First-principles data

Task: estimate the r2SCAN result for Ir2 O1 Sc6 (P21/c, monoclinic).
Answer: theoretical density 6.65 g cm⁻³, energy relative to competing phases 35 meV/atom, cohesive energy (E_coh) 5.88 eV/atom and electronic density of states at the Fermi level N(E_F) 0.72 per eV per atom

Task: estimate the G₀W₀@r2SCAN (with r2SCAN's spin-orbit coupling added) result for Ba1 O6 Te2 (Cmcm, orthorhombic).
Answer: computed E_g^dir (G0W0+SOC) 4.48 eV and computed offset of the smallest direct gap above the band gap in G0W0 with SOC 0.48 eV

Task: estimate the r2SCAN+U result for MgSc7Cr8Te8O48 (P-1).
Answer: bulk modulus B 172 GPa

Q: What does r2SCAN+U give for YCoW2O8 (P1) (remark: the magnetic order is undecided)?
A: The net magnetization is 0.2 μB per atom.

Task: estimate the HSE06 result for LaVO4 (I41/a).
Answer: computed lowest direct bandgap 4.91 eV, theoretical density 5.25 g cm⁻³ and energy relative to competing phases 41 meV/atom

Q: What does r2SCAN+rVV10 give for Cs3 Mo15 Te17 (P63/m, hexagonal)?
A: The net magnetization is 0.0 μB per atom.

Task: estimate the r2SCAN result for Hf3 O8 Sr2 (C2/m, monoclinic).
Answer: enthalpy of formation -3.6 eV/atom

Q: What does r2SCAN give for the La7 O48 Ru1 Sb8 Ti8(0001) surface (P312, trigonal)?
A: The γ_surf is 1.2 J/m2.

Q: What does r2SCAN+U give for O4 Sn1 Ti1 (Cmmm, orthorhombic)?
A: The computed lowest direct bandgap is 2.36 eV.

Q: What does a learned potential, on slabs that it relaxed and DFT didn't give for Ga1 Ge1 Se1 (R-3m, rhombohedral)?
A: The area-weighted surface energy of the Wulff shape (MLIP-relaxed slabs, no DFT relaxation) is 0.31 J/m2, the percentage area of the dominant form in the equilibrium habit, from slabs optimised with a machine-learned interatomic potential and not DFT is 76 %, the Wulff shape flatness (MLIP-relaxed slabs, no DFT relaxation) is 5.74, the elongation of the Wulff polyhedron based on surface slabs relaxed by a machine-learned force field instead of DFT is 1 and the ECS sphericity from MLFF-relaxed slabs without DFT relaxation is 0.58.

Task: estimate the DD-r2SCANH with spin-orbit coupling result for B2 Ba1 O6 Zr1 (R-3, rhombohedral).
Answer: smallest vertical gap relative to the band gap E_g, both from DD-r2SCANH 0.00 eV

Task: estimate the r2SCAN result for Al5 Nb1 Ni2 (I4/mmm, tetragonal).
Answer: shear modulus 98 GPa and Young's modulus E 240 GPa

Q: What does RPBE give for the (112) surface of Mn3Ni5 (P4/mmm) (slab: large)?
A: The hydrogen adsorption energy calculated with the RPBE functional is -0.50 eV, the sulfur adsorption energy calculated with the RPBE functional is -1.91 eV and the RPBE adsorption energy of H relative to that of S is 1.41 eV.

Task: estimate the r2SCAN result for the Ca1 Nd2 Te4(110) surface (I-42d, tetragonal) (remark: on (110), next to Nd and Te).
Answer: DFT-r2SCAN reaction barrier for H2 dissociation starting from the free molecule and clean surface 0.81 eV, r2SCAN H2* dissociation barrier 0.96 eV, r2SCAN transition-state energy for H2 dissociation 0.81 eV and DFT-r2SCAN energy of side-by-side H2 dissociation products 0.77 eV

Q: What does an optimally tuned hybrid with spin-orbit coupling give for ordered CuAlSe0.5S1.5 (C2, monoclinic)?
A: The computed electronic band gap is 3.2 eV.

Q: What does r2SCAN+rVV10 give for Pb2Y2O7 (Fd-3m)?
A: The theoretical density is 7.76 g cm⁻³, the energy relative to competing phases is -40 meV/atom and the cohesive energy (E_coh) is 5.52 eV/atom.

Task: estimate the r2SCAN result for Ag2 O6 P1 V1 (C2/m, monoclinic).
Answer: net magnetization 0.0 μB per atom

Q: What does r2SCAN give for the Ge1 Ni1 P1(20-1) surface (P21/c, monoclinic) (without spin polarization)?
A: The γ_surf is 1.1 J/m2.

Q: What does r2SCAN give for ZnBe3Te4 (I-42m)?
A: The bulk modulus B is 57 GPa.

Task: estimate the r2SCAN result for Sc4Ti3O12 (P-1).
Answer: computed electronic band gap 3.3 eV

Task: estimate the r2SCAN result for the Ho1 Pb1 Zr2(010) surface (Cmcm, orthorhombic).
Answer: energy of hydrogen adsorption with the regularized-restored SCAN (r²SCAN) functional 0.00 eV

Q: What does r2SCAN+rVV10 give for the Ni_i defect in ordered ZnTe0.5Se0.5 (R3m, rhombohedral)?
A: The binding energy of an extra nickel atom to the host lattice is -1.73 eV, the volume occupied by a single inserted Ni atom is 5.7 Å^3 and the change in total cell magnetisation on addition of one nickel atom is 0.00 μB.

Task: estimate the r2SCAN result for a neutral Cu vacancy in LiIrCu (C2/m).
Answer: vacancy-induced change in total magnetic moment 1.82 μB

Task: estimate the HSE06 result for Be8 N1 Sb15 Si8 (C2, monoclinic).
Answer: enthalpy of formation 0.0 eV/atom

Q: What does the study of adsorption in HSE06+D4 (starting from r2SCAN's structures) give for the orthorhombic perovskite SrZrO3(101) surface (Pnma, orthorhombic) (slab: large) (remark: at this coverage)?
A: The adsorption energy ΔE_H calculated with HSE06+D4 is 0.36 eV.

Task: estimate the r2SCAN result for the ordered Hf0.5Ti1.5N(001) surface (Amm2, orthorhombic).
Answer: γ_surf 2.5 J/m2

Q: What does r2SCAN give for the wurtz-kesterite Ag2ZnSiS4(010) surface (remark: on (010), next to S and Zn)?
A: The DFT-r2SCAN reaction barrier for H2 dissociation starting from the free molecule and clean surface is 1.263 eV, the DFT-r2SCAN energy of side-by-side H2 dissociation products is 0.81 eV and the r2SCAN transition-state energy for H2 dissociation is 1.26 eV.

Task: estimate the r2SCAN result for Cs2 Pt3 Se4 (Fmmm, orthorhombic).
Answer: V/N 30 Å3/atom

Task: estimate the HSE06 result for grattarolaite (Fe3O3(PO4)).
Answer: computed lowest direct bandgap 3.85 eV

Task: estimate the r2SCAN result for Bi2 Pd3 Sr1 (C2/m, monoclinic).
Answer: net magnetization 0.0 μB per atom

Task: estimate the r2SCAN+rVV10 result for the In31 S32 Tc1 Te16(100) surface (P1, triclinic) (remark: may be polar).
Answer: γ_surf 0.5 J/m2

Q: What does r2SCAN+rVV10 give for the Ag2 Hg1 S3 Sn1 Te1(001) surface (Cm, monoclinic)?
A: The γ_surf is 0.4 J/m2.